First-principles data

| Crystal | System | Method | Remark | Result |
|---|---|---|---|---|
| the aqueous cleavage of the Si-H bond of Si(SiH3)2(OH)-H (a cluster model of silicon) by HF | 3 further explicit waters, etchant at 1 mol/L, associative path | ωB97M-V/SMD//B3LYP-D4 | this method missed its lab check | electronic energy of the reactant complex relative to the separated reactants -31.4 kJ/mol; electronic energy of the first transition state relative to the separated reactants (Si-F forms and 2 H transfers) 1.7 kJ/mol; electronic energy of the intermediate relative to the separated reactants (adduct) -1.6 kJ/mol; electronic energy of the second transition state relative to the separated reactants (Si-H breaks and H transfer) 20.4 kJ/mol; electronic energy of the product complex relative to the separated reactants -99.2 kJ/mol |
| hydrolysis of the Si–Ge bond in the SiGe cluster model SiH(GeH3)(OH)-GeH3 by H2O in aqueous solution | 3 further explicit waters, in pure water, direct path with no adduct | ωB97M-V/SMD//B3LYP-D4 | this method missed its lab check | electronic energy of the reactant complex relative to the separated reactants -36.8 kJ/mol; electronic energy of the first transition state relative to the separated reactants (Si-O forms, Si-Ge breaks and H transfer) 35.6 kJ/mol; electronic energy of the intermediate relative to the separated reactants (with the bond broken and a new group on the center) 16.9 kJ/mol; electronic energy of the second transition state relative to the separated reactants (H transfer) 20.9 kJ/mol; electronic energy of the product complex relative to the separated reactants -108.8 kJ/mol |
| OH⁻ attack on a GeF3-SnH3 cluster representing GeSn with Ge–Sn bond rupture in aqueous medium | 3 further explicit waters, etchant at 1 mol/L, associative path | ωB97M-V/SMD//B3LYP-D4 | this method missed its lab check | electronic energy of the reactant complex relative to the separated reactants -27.0 kJ/mol; electronic energy of the first intermediate relative to the separated reactants (adduct) -127.9 kJ/mol; electronic energy of the second transition state relative to the separated reactants (Ge-O forms and Ge-Sn breaks) -23.8 kJ/mol; electronic energy of the second intermediate relative to the separated reactants (with the bond broken and a new group on the center) -35.0 kJ/mol; electronic energy of the third transition state relative to the separated reactants (H transfer) -24.7 kJ/mol; electronic energy of the third intermediate relative to the separated reactants (with the bond broken and a new group on the center) -32.3 kJ/mol |
| water attack on a Si(OH)3-CH2SiH3 cluster representing SiC or SiCO with Si–C bond rupture in aqueous medium | 2 further explicit waters, in pure water, direct path with no adduct | ωB97M-V/SMD//B3LYP-D4 | this method missed its lab check | electronic energy of the reactant complex relative to the separated reactants -44.7 kJ/mol; electronic energy of the transition state relative to the separated reactants (Si-O forms, Si-C breaks and H transfer) 140.0 kJ/mol; electronic energy of the product complex relative to the separated reactants -117.9 kJ/mol |
| H3O⁺-assisted hydrolytic cleavage of the Ge–O linkage of GeF3-OSiH3 (a molecular model of SiGe oxide) in water | 3 further explicit waters, etchant at 1 mol/L | ωB97M-V/SMD//B3LYP-D4 | this method missed its lab check | electronic energy of the reactant complex relative to the separated reactants -22.4 kJ/mol; electronic energy of the product complex relative to the separated reactants -81.0 kJ/mol |
| aqueous-phase rupture of the Ta–O linkage in TaO(OH)2-OTaO(OH)2, a cluster mimicking Ta2O5, by a pair of HF molecules | 3 further explicit waters, etchant at 1 mol/L, its parts already together, a path on which the metal first binds the new group | ωB97M-V/SMD//B3LYP-D4 | this method missed its lab check; includes the metal's uptake of water; the metal may hold too few waters; forms with a further bridge, which can be much lower, were left out | electronic energy of the reactant complex relative to the separated reactants -154.8 kJ/mol; electronic energy of the first transition state relative to the separated reactants (Ta-F forms and H transfer) -138.0 kJ/mol; electronic energy of the first intermediate relative to the separated reactants (with the bond whole and a new group other than water on the metal) -205.7 kJ/mol; electronic energy of the second transition state relative to the separated reactants (Ta-F forms) -174.3 kJ/mol; electronic energy of the second intermediate relative to the separated reactants (with the bond whole and a new group other than water on the metal) -185.9 kJ/mol; electronic energy of the third transition state relative to the separated reactants (2 H transfers) -184.7 kJ/mol |
| Si–O bond cleavage in Si(OSiH3)2F-OSiH3 (a cluster model of SiO2) by NH3 in aqueous solution | 3 further explicit waters, etchant at 1 mol/L, associative path | ωB97M-V/SMD//B3LYP-D4 | this method missed its lab check | electronic energy of the reactant complex relative to the separated reactants -34.9 kJ/mol; electronic energy of the first transition state relative to the separated reactants (Si-N forms) -13.6 kJ/mol; electronic energy of the first intermediate relative to the separated reactants (adduct) -52.4 kJ/mol; electronic energy of the second transition state relative to the separated reactants (Si-O forms) -29.7 kJ/mol; electronic energy of the second intermediate relative to the separated reactants (adduct) -50.6 kJ/mol; electronic energy of the third transition state relative to the separated reactants (3 H transfers) -8.0 kJ/mol |
| Si–O bond cleavage in Si(OSiH3)2(OH)-OSiH3 (a cluster model of SiO2) by HCl in aqueous solution | 3 further explicit waters, etchant at 1 mol/L, its parts already together, direct path with no adduct | ωB97M-V/SMD//B3LYP-D4 | this method missed its lab check | electronic energy of the reactant complex relative to the separated reactants -42.0 kJ/mol; electronic energy of the transition state relative to the separated reactants (Si-Cl forms, Si-O breaks and 2 H transfers) 31.0 kJ/mol; electronic energy of the product complex relative to the separated reactants 6.3 kJ/mol |
| OH⁻ attack on a Si(OSiH3)2Cl-OSiH3 cluster representing SiO2 with Si–O bond rupture in aqueous medium | 3 further explicit waters, etchant at 1 mol/L, associative path | ωB97M-V/SMD//B3LYP-D4 | this method missed its lab check | electronic energy of the reactant complex relative to the separated reactants -29.5 kJ/mol; electronic energy of the first transition state relative to the separated reactants (Si-O forms and H transfer) -15.5 kJ/mol; electronic energy of the intermediate relative to the separated reactants (adduct) -100.6 kJ/mol; electronic energy of the second transition state relative to the separated reactants (Si-O breaks and H transfer) -63.0 kJ/mol; electronic energy of the product complex relative to the separated reactants -94.4 kJ/mol |
| the aqueous cleavage of the Si-N bond of Si(NH2)2F-NHSiH3 (a cluster model of silicon nitride) by water (helped by NH4⁺) | 3 further explicit waters, etchant at 1 mol/L, associative path | ωB97M-V/SMD//B3LYP-D4 | this method missed its lab check | electronic energy of the reactant complex relative to the separated reactants -42.3 kJ/mol; electronic energy of the first transition state relative to the separated reactants (Si-O forms) -21.2 kJ/mol; electronic energy of the first intermediate relative to the separated reactants (adduct) -34.3 kJ/mol; electronic energy of the second transition state relative to the separated reactants (H transfer) -21.1 kJ/mol; electronic energy of the second intermediate relative to the separated reactants (adduct) -40.1 kJ/mol; electronic energy of the third transition state relative to the separated reactants (2 H transfers) -26.4 kJ/mol |
| Si-O bond breaking (Al silicate cluster: Si(OH)3-OAl(OH)2(H2O), etchant: HF + H3O⁺, solvent: water) | 3 further explicit waters, etchant at 1 mol/L, its parts already together, associative path | ωB97M-V/SMD//B3LYP-D4 | this method missed its lab check; includes the metal's uptake of water; the metal may hold too few waters; forms with a further bridge, which can be much lower, were left out | electronic energy of the reactant complex relative to the separated reactants -122.8 kJ/mol; electronic energy of the first transition state relative to the separated reactants (Si-F forms) -86.2 kJ/mol; electronic energy of the first intermediate relative to the separated reactants (adduct) -95.7 kJ/mol; electronic energy of the second transition state relative to the separated reactants (H transfer) -60.4 kJ/mol; electronic energy of the second intermediate relative to the separated reactants (adduct) -121.2 kJ/mol; electronic energy of the third transition state relative to the separated reactants (Si-O breaks) -107.0 kJ/mol |
| the aqueous cleavage of the In-N bond of In(OH)2(H2O)-NH2 (a cluster model of InN) by acid hydrolysis with H3O⁺ | 3 further explicit waters, etchant at 1 mol/L, hydrolysis | ωB97M-V/SMD//B3LYP-D4 | this method missed its lab check; includes the metal's uptake of water; the metal may hold too few waters | electronic energy of the reactant complex relative to the separated reactants -118.7 kJ/mol; electronic energy of the transition state relative to the separated reactants (In-N breaks) -69.5 kJ/mol; electronic energy of the product complex relative to the separated reactants -107.7 kJ/mol |
| the aqueous cleavage of the Si-H bond of SiH(SiH3)2-H (a cluster model of silicon) by OH⁻ | no further explicit waters, etchant at 1 mol/L, associative path | ωB97M-V/SMD//B3LYP-D4 | this method missed its lab check; with so few waters the separated reactants lie too high, so the etchant seems too reactive | electronic energy of the reactant complex relative to the separated reactants -7.6 kJ/mol; electronic energy of the first transition state relative to the separated reactants (Si-O forms) -5.1 kJ/mol; electronic energy of the intermediate relative to the separated reactants (adduct) -52.6 kJ/mol; electronic energy of the second transition state relative to the separated reactants (Si-H breaks and H transfer) -10.7 kJ/mol; electronic energy of the product complex relative to the separated reactants -86.9 kJ/mol |
| Si–Si bond cleavage in the SiGe cluster model SiH2(OH)-Si(GeH3)3 by F⁻ in aqueous solution | 3 further explicit waters, etchant at 1 mol/L, associative path | ωB97M-V/SMD//B3LYP-D4 | this method missed its lab check | electronic energy of the reactant complex relative to the separated reactants -47.6 kJ/mol; electronic energy of the first transition state relative to the separated reactants (Si-F forms) -34.9 kJ/mol; electronic energy of the first intermediate relative to the separated reactants (adduct) -52.6 kJ/mol; electronic energy of the second transition state relative to the separated reactants (Si-Si breaks) -48.9 kJ/mol; electronic energy of the second intermediate relative to the separated reactants (with the bond broken and a new group on the center) -61.2 kJ/mol; electronic energy of the third transition state relative to the separated reactants (H transfer) -29.5 kJ/mol |
| the aqueous cleavage of the Si-N bond of Si(NHSiH3)(OSiH3)(OH)-NHSiH3 (a cluster model of silicon oxynitride) by water (helped by H3PO4) | 3 further explicit waters, etchant at 1 mol/L, associative path | ωB97M-V/SMD//B3LYP-D4 | this method missed its lab check | electronic energy of the reactant complex relative to the separated reactants -39.1 kJ/mol; electronic energy of the first transition state relative to the separated reactants (Si-O forms) -29.4 kJ/mol; electronic energy of the first intermediate relative to the separated reactants (adduct) -45.7 kJ/mol; electronic energy of the second transition state relative to the separated reactants (H transfer) -39.6 kJ/mol; electronic energy of the second intermediate relative to the separated reactants (adduct) -48.7 kJ/mol; electronic energy of the third transition state relative to the separated reactants (Si-N breaks) -41.2 kJ/mol |
| aqueous-phase Ti–N bond scission by F⁻ in the model cluster Ti(OH)3-NH2 for the oxidised surface of titanium nitride | 3 further explicit waters, etchant at 1 mol/L, a path on which the metal first binds the new group | ωB97M-V/SMD//B3LYP-D4 | this method missed its lab check; includes the metal's uptake of water; the metal may hold too few waters | electronic energy of the reactant complex relative to the separated reactants -68.5 kJ/mol; electronic energy of the first transition state relative to the separated reactants (Ti-F forms) -62.2 kJ/mol; electronic energy of the intermediate relative to the separated reactants (with the bond whole and a new group other than water on the metal) -102.0 kJ/mol; electronic energy of the second transition state relative to the separated reactants (Ti-N breaks) -70.3 kJ/mol; electronic energy of the product complex relative to the separated reactants -76.5 kJ/mol |